WC run on BaSrSnS4 (space group Ama2) (remark: doubtful: it includes the strain energy of another functional's geometry) finished: formation energy per atom = -1.46 eV per atom
r²SCAN run on GePbCSn (space group P-4m2) finished: formation energy per atom = 0.76 eV per atom
r²SCAN run on Sc2HfZrN2O4 (space group C2) finished: formation energy per atom = -2.95 eV per atom
LDA run on GaAlB2P4 (space group Pm) finished: formation energy per atom = -0.22 eV per atom
OFR2 run on HfZrPd3Ag (space group Imm2) finished: formation energy per atom = -0.65 eV per atom
r²SCAN run on Ag2In4Ni2BiSb3 (space group C2) finished: formation energy per atom = 0.10 eV per atom
AM05 run on Ca3AuAl3Ge2 (space group P-62m) finished: formation energy per atom = -0.61 eV per atom
MACE-MPA-0 (machine-learned potential) run on ZnCdAlGa3O8 (space group P-1) finished: formation energy per atom = -1.96 eV per atom
LDA run on La2ScInO6 (space group R-3) (remark: doubtful: it includes the strain energy of another functional's geometry) finished: formation energy per atom = -3.27 eV per atom
vdW-DF-cx run on In2AlAs2P (space group Cm) (remark: doubtful: it includes the strain energy of another functional's geometry) finished: formation energy per atom = -0.29 eV per atom
GGA-PBEsol run on BaCu2SiTe3Se (space group Cm) finished: formation energy per atom = -0.48 eV per atom
GGA-PBEsol run on Hf4C2SbTe (space group P-6m2) finished: formation energy per atom = -0.87 eV per atom
LDA run on Hg2Zn2STe3 (space group Pm) finished: formation energy per atom = -0.28 eV per atom
BLYP run on PbZn3Te4 (space group P-43m) finished: formation energy per atom = -0.45 eV per atom
r2SCAN+SOC run on Al7Sb (space group P-6m2) finished: formation energy per atom = 0.19 eV per atom
PET-OMAD-S (machine-learned potential) run on AgGaC4P2N2 (space group Cmm2) finished: formation energy per atom = 0.83 eV per atom